DFT results

When Cl2 H4 Mg1 O2 in No. 12 is calculated with DFT (r2SCAN) (remark: without LO-TO splitting), the ω_max(Γ) is 3615 cm-1.
We ran SevenNet-0 (machine-learned potential) on Al1 O4 Sr2 in No. 139 (remark: without LO-TO splitting) and found that its ω_max(Γ) is 574 cm-1.
We ran DFT-PBEsol on Al2 Ga1 N3 in No. 156 (at 1.5 GPa) (remark: without LO-TO splitting) and found that its ω_max(Γ) is 780 cm-1.
We ran PBE0 on Ba2 Bi1 Cs2 Sb1 in No. 115 (remark: without LO-TO splitting) and found that its ω_max(Γ) is 103 cm-1.